First-principles data

the study of a defect in HSE06 (in r2SCAN's lattice) run on orthorhombic Ca₂TiO₄ in Pbca, substitutional manganese on the titanium site finished: donor level below the CBM (HSE06) = 3.48 eV, defect acceptor ionization energy EA − EV calculated with HSE06 = 2.77 eV, deepest defect level from the nearest band edge (HSE06) = 1.22 eV
r²SCAN run on trigonal GeSi₃O in P3 finished: density ρ = 3.10 g/cm3, ΔE vs. competing phases = 119 meV/atom, cohesive energy = 4.93 eV atom⁻¹
r2SCAN+rVV10 run on Rb2Ca7 in P-3m1 finished: largest atom-resolved magnetic moment = 0.08 μB, volume magnetization μ0M = 0.00 T, spin polarization ratio at the Fermi energy (absolute value) = 0.00 %, energy by which FM order is favored over the best competing order = -19 meV per magnetic atom
r2SCAN+rVV10 run on tetragonal CsK₅Mg₆F₁₈ in P4/mmm finished: formation energy = -3.60 eV atom⁻¹